DFT results

formula & system & functional & remark & O-H bond length of the most positive H [Å] & zero-point energy [kJ/mol] & coordination number of Ce \\
\hline
Ce(C4H5NO4)(H2O)6⁺ (aq) & tricapped trigonal prismatic, doublet, ligand bound by 1 amine N and 2 carboxyl O; ligand, in any protonation state: iminodiacetate & B3LYP-D4/C-PCM with no outer waters & a structure keeps a stray imaginary mode & 0.970 & 632.9 & 9 \\